HSEsol predicts that tetragonal PbSnBa2O6 (P4/mmm) has a computed band gap of 0.00 eV.

GFN1-xTB (tight binding) predicts that monoclinic AlGa3In2N6 (Cm) has a shear modulus (Hill average) of 41.67 GPa and a Young's modulus (Hill average) of 108.4 GPa.

DFT (r2SCAN) predicts that tetragonal SnNbPb2O6 (I4/m) has an energy of formation of -1.87 eV per atom.

DFT-PBE gives tetragonal ordered Sc0.5Al0.5N (P4/mmm) an energy of formation of -1.39 eV per atom.

DFT-PBE predicts that trigonal GaBaNaF6 (P312) has a bulk modulus of 48 GPa.

Experimentally, SiC (P3m1) has a = 3.08, c = 25.18 Å (10H). Experimentally, SiC (4-layer polytype, P63mc) has a density of 3.18 g/cm³ (ceramic, sintered, mixed 4H/6H, powder with 0.38 wt% O). DFT-PBEsol gives 10H-SiC (P3m1) a lattice constant a of 3.078 Å, a lattice constant c of 25.18 Å, a density of 3.223 g/cm³, a mean distance to the nearest neighbour of 1.885 Å, a shortest distance from Si to its first shell of neighbours of 1.884 Å and a longest distance from Si to its first shell of neighbours of 1.894 Å.

In the lab, InCu2 (P63/mmc) shows a formation enthalpy of -24 kJ/mol (η). DFT-PBE predicts that η-InCu2 has an energy of formation of 0.08 eV per atom.

DFT-PBE predicts that B2 AlSc (remark: without LO-TO splitting) has a top optical phonon of 283 cm⁻¹.

PBE0@PBE gives tetragonal ZnSnO2 (P4/nmm) a computed smallest direct gap of 2.735 eV.

SevenNet-0 (machine-learned potential) gives Sr2HfTiO6 (Amm2) a shear modulus (Hill average) of 72.94 GPa, a Young's modulus (Hill average) of 184.6 GPa, a Poisson's ratio (Hill average) of 0.265, a longitudinal speed of sound in a polycrystal of 6.096 km/s, a transverse speed of sound in a polycrystal of 3.446 km/s and an elastic Debye temperature of 479.8 K.

DFT-PBE predicts that tetragonal ordered GaP0.5As0.5 (P-4m2) has a volume of 22.2 Å³ per atom.

DFT-PBEsol gives cubic Li3SbTe4 (Pm-3m) an elastic constant C11 of 109.3 GPa, an elastic constant C12 of 6.56 GPa and an elastic constant C44 of -3.34 GPa.

DFT-PBE predicts that monoclinic ordered In0.5Ga0.375Al0.125N (Pm) (+2% biaxial strain parallel to (001), zero out-of-plane strain) has a computed band gap of 0.41 eV.

DFT-PBE predicts that tetragonal ordered W0.5Mo0.5S3 (P4/mmm) has a density of states within about 0.2 eV of the Fermi level of 0.659 states/eV per atom.

GW (G0W0@PBEsol) gives marcasite FeS2 (Pnnm) (+1.5% biaxial strain in the (001) plane) (remark: doubtful: the step to a band edge, which was taken from another method's bands, may not hold here) a computed smallest direct gap of 1.056 eV.

AM05 predicts that CoVSe4 (Cmmm) (at 2.5 GPa) has a volume of 18.1 Å³ per atom.